Simulation summary

When monoclinic AgPdAu$_2$Sn$_{16}$ (P2, no. 3) is calculated with PBEsol, the computed bandgap is 0.00 eV.
We ran EAM (force field) on tetragonal CoPt$_8$ (I4/mmm, no. 139) and found that its incompressibility is 288 GPa.
We ran r2SCAN+SOC on a tetragonal Au$_4$Cu$_4$Ge(001) slab (I4/mmm, no. 139) (d$_{slab}$ = 3.8 Å) and found that its electron work function is 4.80 eV.
Experimentally, undoped ZnSe (wurtzite, P63mc) has a band gap of 2.8 eV (0 K, direct). When a tantalum-for-zinc substitution (TaZn) in wurtzite zinc selenide (dopant: Ta, 4.17%) is calculated with DD-r2SCANH (remark: doubtful: the cells may differ in a second way, such as a distortion that only some of them made, so their differences needn't come from the stated change), the computed widest band gap in the vicinity of the Fermi level is 1.556 eV.
We ran HSE06 on trigonal Ba$_3$MgFe$_2$O$_9$ (P$\bar{3}$m1, no. 164) and found that its computed widest band gap in the vicinity of the Fermi level is 1.085 eV, its computed electronic gap between occupied and empty levels is 1.085 eV and its maximum local spin moment is 2.802 Bohr magnetons.
We ran r2SCAN on a (010)-oriented surface of orthorhombic ZnTiO$_3$ (zinc metatitanate) (Cmc2$_1$, no. 36) (d$_{slab}$ = 13.7 Å) and found that its E$_{surf}$ is 0.61 J/m2.
We ran r2SCAN on the (11-20) surface of Au3Ag3In2 (P3m1) (5.9 Å film) and found that its electron work function is 4.36 eV.
When a lanthanum-for-calcium substitution (LaCa) in tetragonal CaNbPd$_6$ (P4/mmm, no. 123) (1 out of 4) is calculated with LDA, the N(E) within ~0.4 eV of E$_F$ is 0.312 states/eV per atom.
When an iron-for-cobalt substitution (FeCo) (site 3 of 3) in rhombohedral RuCo$_6$ (R$\bar{3}$m, no. 166) (dopant: Fe, 16.7%) is calculated with WC, the N(E) within ~0.4 eV of E$_F$ is 1.328 states/eV per atom, the spin polarization around the Fermi energy is -31.80 %, the net spin magnetization integrated over the cell is 9.735 Bohr magnetons and the maximum local spin moment is 2.392 Bohr magnetons.
We ran r2SCAN+SOC on tetragonal Ta$_4$AlSi (I422, no. 97) and found that its N(E) within ~0.4 eV of E$_F$ is 0.540 states/eV per atom.
We ran r2SCAN on a trigonal CrCdO$_6$I(11$\bar{2}$0) slab (P312, no. 149) (d$_{slab}$ = 5.1 Å) (remark: not the ground state) and found that its EA is 5.20 eV.
We ran PBEsol on rhombohedral W$_3$Mo$_3$Al$_2$ (R32, no. 155) and found that its ΔE$_f$ is -0.16 eV per atom.
We ran r2SCAN+D3(BJ)-ATM on a neutral N interstitial in K2HfTaO6 (Fm-3m) (40-atom cell, from the pure elements) and found that its formation energy E$_f$ is 0.86 eV.
We ran r2SCAN on a cubic Ba$_2$Sr$_6$Au(111) slab (Fm$\bar{3}$m, no. 225) (d$_{slab}$ = 7.0 Å) (remark: doubtful) and found that its N(E) within ~0.2 eV of E$_F$ is 1.077 states/eV per atom.
We ran r2SCAN on a (110) film of Ti4AgZn (about 8 Å thick, with Au for the outermost Ag) and found that its net spin moment is 0.42 μB per atom.
When a rhombohedral TiTaNb$_2$C$_3$(11$\bar{2}$0) slab (R3m, no. 160) (d$_{slab}$ = 7.8 Å) is calculated with r2SCAN+SOC (remark: doubtful: it includes the strain energy of another functional's geometry), the E$_{surf}$ is 3.41 J/m2.